Calculated properties

Task: estimate the DFT (r2SCAN) result for ZrTi2C3 (I4/mmm).
Answer: N(E) within ~0.2 eV of EF 0.126 states/eV per atom

Q: What does r2SCAN+SOC give for the (110) surface of Hf3Ru2Ir (P4/mmm) (9.2 Å film)?
A: The N(E) within ~0.2 eV of EF is 0.419 states/eV per atom.

Q: What does hybrid DFT (HSE06) give for a (010)-oriented surface of WMoIrAg (Pmm2) (20.2 Å film)?
A: The N(E) within ~0.2 eV of EF is 0.600 states/eV per atom.

Task: estimate the vdW-DF result for Ti5WCo4 (P4/mmm).
Answer: N(E) within ~0.2 eV of EF 1.061 states/eV per atom